Crystal	Space group	System	Method	Remark	Result	experiment
CNTaTi	P3m1, no. 156	-	PET-OMat-S (machine-learned potential)	without LO-TO splitting	highest optical phonon frequency at Γ 724 cm-1	-
2H-CSi	P63mc, no. 186	-1% biaxial strain in the (10-10) plane	GW (G0W0 from PBE)	-	calculated direct gap Eg,dir 4.954 eV	unstrained CSi (cubic, F-43m): smallest direct gap = 6.0 eV (300 K)
BrClK2	P4/mmm, no. 123	-	DFT-PBEsol	-	orientationally averaged effective hole mass (harmonic average) 1.359 m_0; Voigt–Reuss–Hill shear modulus 8.94 GPa; E_VRH 22.78 GPa; max. Γ phonon freq. (computed cell) 142.3 cm-1; mixing energy relative to KCl and KBr in the Fm-3m structure 9.269 meV per atom; Poisson's ratio (Voigt–Reuss–Hill average) 0.274	-
Al2CuIr	P4/mmm, no. 123	-	DFT (LDA)	-	enthalpy of formation -0.58 eV per atom	-
ferroelectric LiNbO3	-	at 4 GPa	LAK	-	orientationally averaged effective hole mass (harmonic average) 1.791 m_0	-
PtRh	P4/mmm, no. 123	-	rev-vdW-DF2	-	volume per atom 14.7 A^3/atom	-
AlLi2Zn	F-43m, no. 216	1 + 1 superlattice	DFT-r2SCAN	-	enthalpy of formation -0.23 eV per atom	-
Ni4ScSi4Zr	Cmmm, no. 65	-	PET-OMAD-S (machine-learned potential)	-	Voigt–Reuss–Hill shear modulus 64.34 GPa; E_VRH 170.1 GPa; max. Γ phonon freq. (computed cell) 488.9 cm-1; mixing energy relative to ScNi2Si2 and ZrNi2Si2 in the I4/mmm structure -3.046 meV per atom; Poisson's ratio (Voigt–Reuss–Hill average) 0.322; longitudinal wave velocity of the polycrystalline aggregate 6.410 km s⁻¹	-